Calculated properties

MS-PBEl predicts that the (100) surface of BeZn4Se3Te2 (space group Imm2) (8.1 Å film) has a conduction band minimum below the vacuum level of 3.34 eV.

LDA predicts that a copper-on-rhodium substitution in ZnRhScMg (space group F-43m, #216) (1 in every 8 substituted) has a near-Fermi-level density of states (DOS, window half-width ≈ 0.4 eV) of 0.592 states/eV per atom.

HSE06 predicts that the (110) surface of Ba2SrGa (space group P4/mmm) (14.5 Å film) has a calculated electronic band gap of 0.00 eV.

r2SCAN predicts that Pb substituting for Ga in Mg14InGa (space group P4/mmm) (1 in 4) (remark: doubtful) has a near-Fermi-level density of states (DOS, window half-width ≈ 0.4 eV) of 0.351 states/eV per atom.

r2SCAN predicts that the (100) surface of Bi2S2Se (space group Immm) (12.2 Å film) (remark: doubtful: the cells may differ in a second way, such as a distortion that only some of them made, so their differences needn't come from the stated change) has a surface energy σ of 0.26 J m-2.

MACE-MPA-0 (machine-learned potential) predicts that IrRhCoNi (space group R3m) has a lowest ω_opt(Γ) (< 0 if imaginary) of 84.60 1/cm.

r2SCAN predicts that Ca substituting for Cu in PtCu3 (space group Pm-3m) (1 in 24) has an energy of substitution of -0.05 eV.

SCAN gives the (010) surface of Cd3PbSe2Te2 (space group Amm2, #38) (t_film = 15.1 Å) (remark: doubtful: it includes the strain energy of another functional's geometry) a surface energy σ of 0.17 J m-2.

HSE06 predicts that Ag8PdZnAl2 (space group Cm) (close pair) has a near-Fermi-level density of states (DOS, window half-width ≈ 0.4 eV) of 0.252 states/eV per atom.

HSEsol predicts that Cu substituting for Cd (site 4 of 5) in Cd5ZnSTe5 (space group P3m1) (1 in 15) has a calculated width of the largest electronic gap close to E_F of 1.248 eV and a calculated gap between the highest occupied and lowest unoccupied levels of 0.000 eV.

PBEsol predicts that a neutral Al-on-B antisite (site 4 of 4) in AlB4P3As2 (space group R3m) (70-atom cell, from the pure elements) has a formation energy of -0.12 eV.

HSE06 predicts that a phosphorus-on-carbon substitution (next to 3 Nb and 3 Zr) in Al2Nb3ZrC2 (space group P3m1, #156) (1 in every 8 substituted) has a near-Fermi-level density of states (DOS, window half-width ≈ 0.4 eV) of 0.325 states/eV per atom.

LDA gives an oxygen-on-nitrogen substitution in Ga2V3N (space group P4132, #213) (1 in every 4 substituted) (remark: doubtful: it includes the strain energy of another functional's geometry) an energy of substitution of -0.83 eV.

r2SCAN predicts that a neutral Cu interstitial in CuSbSnS4 (space group Imma) (28-atom cell) has a near-Fermi-level density of states (DOS, window half-width ≈ 0.4 eV) of 0.185 states/eV per atom.

r2SCAN+SOC gives Al substituting for Ge (site 8 of 9) in Ge9Si7 (space group Cm) (1 in 18) (remark: doubtful: it includes the strain energy of another functional's geometry) an energy of substitution of 0.57 eV.

LDA gives InPd2Np2 (space group P4/mbm, #127) (remark: not the ground state) a magnetic moment of 1.52 μB per atom.